Simulation summary

Calculations on α-AgSbS2 (space group C2/c) (-1.2% biaxial strain in the (100) plane) with PET-OMat-S (machine-learned potential) yield a strain energy of 0.700 meV atom⁻¹ and a mean in-plane stress (negative in compression) of -0.378 GPa.
With SevenNet-l3i5 (machine-learned potential), we obtain for HfNiSi3 (space group P2/m, No. 10) ((100) in-plane biaxial strain of +1.6%, no out-of-plane cell relaxation) a strain energy of 7.776 meV atom⁻¹ and a mean in-plane stress (negative in compression) of 5.082 GPa.
With PET-OMat-S (machine-learned potential), we obtain for Hf5Ge3 (space group P63/mcm) (-0.5% biaxial strain in the (0001) plane) a strain energy of 0.950 meV atom⁻¹ and a mean in-plane stress (negative in compression) of -1.609 GPa.
Calculations on ZrPtS4 (space group P2/m, No. 10) (-0.5% axial strain in the [001] direction) with PET-OMat-S+D3(BJ) (machine-learned potential) yield a strain energy of 0.145 meV atom⁻¹ and a uniaxial normal stress (compression negative) of -0.485 GPa.
With PET-OMAD-S (machine-learned potential), we obtain for ordered Hf2.5Ti0.5Rh4In (space group P2/m, No. 10) (+2.4% biaxial strain parallel to (100)) a strain energy of 13.94 meV atom⁻¹ and a mean in-plane stress (negative in compression) of 5.439 GPa.
With PET-OMat-S (machine-learned potential), we obtain for HfCoGe (space group Pnma, No. 62) ((010) in-plane biaxial strain of +4.5%, no out-of-plane cell relaxation) a strain energy of 61.35 meV atom⁻¹ and a mean in-plane stress (negative in compression) of 12.93 GPa.
With DFT-LDA, we obtain for wurtzite InN (space group P63mc) (+1.5% biaxial strain in the (0001) plane) a strain energy of 5.563 meV atom⁻¹ and a mean in-plane stress (negative in compression) of 3.789 GPa.
With PET-MAD-S 1.6 (machine-learned potential), we obtain for La2Pd4Al3Si (space group P-4m2, No. 115) (+2.4% biaxial strain parallel to (100)) a strain energy of 10.56 meV atom⁻¹ and a mean in-plane stress (negative in compression) of 3.486 GPa.
With PET-OMat-S (machine-learned potential), we obtain for Cu2ZnSnS4 (space group Ama2) (+0.8% uniaxial strain along [100]) a strain energy of 0.240 meV atom⁻¹ and a uniaxial normal stress (compression negative) of 0.473 GPa.
Calculations on SrMgSn2Se4 (space group Cmmm, No. 65) (-1.5% biaxial strain parallel to (100)) with DFT-LDA yield a strain energy of 4.181 meV atom⁻¹ and a mean in-plane stress (negative in compression) of -1.795 GPa.
With PET-MAD-S 1.6 (machine-learned potential), we obtain for HfZr2Pd4As4 (space group Pm, No. 6) (+2.25% axial strain in the [001] direction) a strain energy of 3.863 meV atom⁻¹ and a uniaxial normal stress (compression negative) of 2.914 GPa.
With SCAN+rVV10, we obtain for magnesium methanide (space group Fm-3m, No. 225) (+2% axial strain in the [111] direction) a strain energy of 2.432 meV atom⁻¹ and a uniaxial normal stress (compression negative) of 2.887 GPa.
Calculations on Mg3Y3Hg3TlIn2 (space group Imm2, No. 44) (+0.75% shear deformation between [010] and [001]) with MACE-MPA-0 (machine-learned potential) yield a strain energy of 0.089 meV atom⁻¹ and a shear stress σs of 0.159 GPa.
With DFT (PBEsol), we obtain for tetragonal hafnium dioxide (+0.8% axial strain in the [110] direction) a strain energy of 0.913 meV atom⁻¹ and a uniaxial normal stress (compression negative) of 3.711 GPa.
Calculations on silver indium ditelluride (space group I-42d, No. 122) (+1% biaxial strain parallel to (100)) with r2SCAN meta-GGA yield a strain energy of 0.841 meV atom⁻¹ and a mean in-plane stress (negative in compression) of 0.400 GPa.
With r2SCAN meta-GGA, we obtain for Ge4Si7C (space group P3m1, No. 156) (+1.5% biaxial strain parallel to (0001)) a strain energy of 5.685 meV atom⁻¹ and a mean in-plane stress (negative in compression) of 3.066 GPa.
Calculations on PbSnMgTe3 (space group Imm2, No. 44) (+1% biaxial strain parallel to (100)) with DFT (PBEsol) yield a strain energy of 1.600 meV atom⁻¹ and a mean in-plane stress (negative in compression) of 0.842 GPa.
Calculations on MnB4 (space group Pnnm) (+1.5% uniaxial strain along [001], other dimensions held) with MACE-MPA-0 (machine-learned potential) yield a strain energy of 1.680 meV atom⁻¹ and a uniaxial normal stress (compression negative) of 4.862 GPa.
Calculations on NaCaIrH6 (space group P4/nmm, No. 129) ((001) in-plane biaxial strain of +1.6%, no out-of-plane cell relaxation) with r2SCAN meta-GGA yield a strain energy of 1.588 meV atom⁻¹ and a mean in-plane stress (negative in compression) of 1.679 GPa.
With DFT (PBEsol), we obtain for KLaZrSnO6 (space group I-4, No. 82) (-1% biaxial strain parallel to (110)) a strain energy of 3.131 meV atom⁻¹ and a mean in-plane stress (negative in compression) of -3.535 GPa.
Calculations on In5AlP4Sb2 (space group Cm, No. 8) (+1% axial strain along [010] at fixed cross-section) with DFT (PBEsol) yield a strain energy of 0.844 meV atom⁻¹ and a uniaxial normal stress (compression negative) of 1.000 GPa.
With HISS, we obtain for Ti2Sn (space group P63/mmc, No. 194) (+3% axial strain in the [11-20] direction) a strain energy of 10.12 meV atom⁻¹ and a uniaxial normal stress (compression negative) of 5.978 GPa.
With DFT (PBEsol), we obtain for Al6N5As (space group R3, No. 146) (-1% biaxial strain parallel to (0001)) a strain energy of 2.825 meV atom⁻¹ and a mean in-plane stress (negative in compression) of -3.757 GPa.
With PET-OMat-S (machine-learned potential), we obtain for Fe14CoCd (space group Cmmm) (-1.2% biaxial strain in the (001) plane) a strain energy of 3.134 meV atom⁻¹ and a mean in-plane stress (negative in compression) of -3.459 GPa.
With SevenNet-l3i5 (machine-learned potential), we obtain for manganese aluminum (space group Pm-3m, No. 221) (+0.5% biaxial strain parallel to (110)) a strain energy of 0.427 meV atom⁻¹ and a mean in-plane stress (negative in compression) of 1.046 GPa.
Calculations on θ-aluminium oxide (space group C2/m, No. 12) (+1.12% shear deformation between [100] and [010]) with rigid-ion Morse (force field) yield a strain energy of 0.432 meV atom⁻¹ and a shear stress σs of 1.383 GPa.
Calculations on YbScRh2Te2 (space group P-4m2, No. 115) (+0.5% biaxial strain parallel to (001)) with PET-OMat-S (machine-learned potential) yield a strain energy of 0.628 meV atom⁻¹ and a mean in-plane stress (negative in compression) of 0.902 GPa.
With CHGNet 0.3.0 (machine-learned potential), we obtain for CsRb2RhO4 (space group I-4m2, No. 119) (-1% axial strain in the [001] direction) a strain energy of 0.163 meV atom⁻¹ and a uniaxial normal stress (compression negative) of -0.214 GPa.
With rev-vdW-DF2, we obtain for TiSn2S3Se3 (space group R3, No. 146) (+2% axial strain in the [11-20] direction) a strain energy of 2.348 meV atom⁻¹ and a uniaxial normal stress (compression negative) of 1.617 GPa.
With PET-OMat-S (machine-learned potential), we obtain for ordered Mg0.25Zn0.75O (space group Pm, No. 6) (+1.5% axial strain in the [001] direction) a strain energy of 1.064 meV atom⁻¹ and a uniaxial normal stress (compression negative) of 1.868 GPa.
With MACE-MPA-0+D3(BJ) (machine-learned potential), we obtain for copper trifluoride (space group C2/m, No. 12) (+3% shear deformation between [010] and [001]) a strain energy of 0.352 meV atom⁻¹ and a shear stress σs of 0.282 GPa.
With MACE-MPA-0+D3(BJ) (machine-learned potential), we obtain for β-vanadia (+2% axial strain in the [010] direction) a strain energy of 2.529 meV atom⁻¹ and a uniaxial normal stress (compression negative) of 3.498 GPa.